Ni2In-type Rb2S (P63/mmc) was studied in r2SCAN, where its magnetic moment per atom equals 0.00 μB per atom.